First-principles data

monoclinic ZrO2, yttrium substitutional on zirconium next to an oxygen vacancy (YZr–VO), charge 0, spin 1/2, on the O site with 3 Zr at a mean 2.09 Å, about C1 symmetry, nucleus: Zr with 7 O at 2.06 to 2.27 Å, 3.4 Å from the atom with the most spin / PBEsol on HSE06 geometries (remark: hardly checked against measurements for such a metal; the orbital term is left out, and may be large; the isotropic part lacks core polarization) / axial ⁹¹Zr hyperfine coupling b (A∥ = a + 2b) -0.41 MHz